Simulation summary

Mo<sub>2</sub>Zr<sub>2</sub>TiN<sub>5</sub> (R-3m, No. 166) by SCAN => cell volume per atom 10.7 Å3/atom